Calculated properties

At the PBE0-D3(BJ)//ωB97X-D3(BJ) level, gaseous Ni(SiCl3)(tmeda)Cl (tmeda: tetramethylethylenediamine) (remark: a ground state's spin is unsure) shows a singlet–triplet splitting E(S) − E(T) of 17.2 kJ mol⁻¹.

At the PBEsol ΔSCF on r²SCAN geometries level, a Ti atom (bonded to 5 N at 2.02 to 2.17 Å and 1 O at 2.15 Å; bonded to the added O; 4.4 Å into the electrode from the electrode's other outer plane) at O on N's site (4.4 Å into the electrode from the electrode's outer plane) in a stack of monoclinic HfO2(010) sandwiched between TiN(001) electrodes with an excess of 7.5 O atoms/nm² (remark: atoms' shifts narrowly missed their lab check; one small model of the interface) shows a ΔE_B(Ti 2p) relative to the same atom in the defect-free system of 0.06 eV, an initial-state part of the defect-induced Ti 2p BE shift (same atom, with vs. without the defect) of 0.12 eV and a final-state contribution to the Ti 2p core-level shift relative to the same atom without the defect of -0.06 eV.